LiIBr2 (R-3m, no. 166) / SCAN / directionally averaged hole effective mass (harmonic mean): 1.097 m_0
Cu3ZnAl2 (Immm) / GGA-PBEsol / average volume per atom: 12.7 A^3/atom